Q: What does optB88-vdW give for monoclinic LiBiCl<sub>4</sub> (C2/m) (remark: doubtful)?
A: The orientationally averaged effective hole mass (harmonic average) is 1.562 m_e.

Task: estimate the PBEsol result for hexagonal TiBi (P6<sub>3</sub>/mmc).
Answer: minimum optical phonon frequency ω<sub>min</sub> at the Γ point (imaginary modes negative) 102.5 cm^-1

Q: What does HSE06 give for monoclinic ordered Sb<sub>2</sub>Te<sub>0.75</sub>Se<sub>2.25</sub> (Pm) (under uniaxial strain of +1% in the [010] direction, other dimensions fixed)?
A: The calculated band gap is 0.9 eV.

Q: What does rVV10 give for W2SeTe3 (P3m1) (+2.4% biaxial strain in the (0001) plane)?
A: The calculated minimum direct band gap is 0.571 eV.